r2SCAN+rVV10 predicts that BaCuCmTe3 [Cmcm] has an effective electron mass in the a direction of 0.24 mₑ, an effective mass of electrons along the crystallographic b axis of 0.83 mₑ and an electron m* (∥ c) of 1.5 mₑ.
r2SCAN meta-GGA predicts that Rh3Sb2As2 [P21/c] has a reflectance at a wavelength of 450 nm of 47 %, a reflectance at a wavelength of 550 nm of 49 %, a reflectance at a wavelength of 633 nm of 52 % and a reflectance at a wavelength of 650 nm of 52 %.
r2SCAN meta-GGA predicts that LiSnS2 [R-3m] has a bulk modulus K of 51 GPa.
r2SCAN meta-GGA gives Rb3SrMg2F9 [P-3m1] a me* (∥ ab) of 0.49 mₑ and an electron m* (∥ c) of 0.50 mₑ.
r2SCAN meta-GGA predicts that ordered Mg0.8Zn0.2Pd3 [P4/mmm] has a colour parameter L* of 81, a colour parameter a* of 0.00, a CIE 1976 b* coordinate of -2 and a chroma (C*ab) of 2.
r2SCAN meta-GGA predicts that Y6As2P3Se [C2/m] has a second-order elastic constant C11 of 196 GPa, a second-order elastic constant C12 of 30.7 GPa, a second-order elastic constant C13 of 34.7 GPa, a second-order elastic constant C22 of 166 GPa, a second-order elastic constant C23 of 66.2 GPa and a second-order elastic constant C33 of 160 GPa.
r2SCAN meta-GGA gives Zr3NbRh2 [P4/mmm] a second-order elastic constant C11 of 196 GPa, a second-order elastic constant C12 of 182 GPa, a second-order elastic constant C13 of 108 GPa, a second-order elastic constant C33 of 221 GPa, a second-order elastic constant C44 of 48.3 GPa and a second-order elastic constant C66 of 53.3 GPa.
r2SCAN meta-GGA predicts that BaHfV2O8 [P-3m1] has an effective mass of holes in the a–b plane of 1.6 mₑ.
r2SCAN meta-GGA predicts that CaNb4Se8 [C2/m] has a Nb 4d PDOS per atom integrated over occupied states of 4.0, a normalized first moment of the occupied Nb 4d projected density of states about EF of -2.72 eV, a Se 4p PDOS per atom integrated over occupied states of 4.5 and a normalized first moment of the occupied Se 4p projected density of states about EF of -3.05 eV.
r2SCAN meta-GGA predicts that Ba3Ni2Ga9 [Immm] has an interband contribution to ε2 at 3 eV of 13 and an interband contribution to ε2 at 5 eV of 7.0.
r2SCAN+U predicts that Sr2CoO4 [P21/c] has a computed lowest direct bandgap of 1.86 eV.
r2SCAN+rVV10 gives PON9 [P21/c] a Bader partial charge averaged over P sites of 3.66 e, a Bader partial charge averaged over O sites of -1.49 e and a Bader partial charge averaged over N sites of -0.24 e.
r2SCAN meta-GGA gives Hf4AuC2S [P-6m2] a bulk modulus (K) of 174 GPa.
r2SCAN meta-GGA gives HfNb3Mn8 [Cm] a resistivity–mean free path product along the worst axis of 57.8 ×10⁻¹⁶ Ω m².
r2SCAN meta-GGA gives Sr2Ni3Si2 [Pmma] a V/N of 19.0 A^3/atom.
r2SCAN meta-GGA predicts that PbZrF6 (lead hexafluorozirconate) [Fm-3m] has an enthalpy of formation of -3.46 eV per atom.